Within r2SCAN50, CrF6Sb (R-3) is found to have a magnetic moment of 0.38 Bohr magnetons per atom. Al6BP7 (R3m) was studied in GGA-PBEsol (remark: without LO-TO splitting), where its highest phonon wavenumber at q = 0 (without LO–TO splitting) equals 704 1/cm.